Calculated properties

* Ca₃AuSn₃ [C2/m, no. 12]: DFT-r2SCAN crystal density 5.79 g/cm^3, energy relative to competing phases 0 meV per atom, cohesive energy 3.55 eV per atom, DOS at the Fermi level 0.24 per eV per atom